DFT results

Calculations on a sheet of PbCl2 (+3% biaxial strain in its plane) with DFT-PBE (remark: without LO-TO splitting) yield a highest phonon wavenumber at q = 0 (without LO–TO splitting) of 162 cm^-1.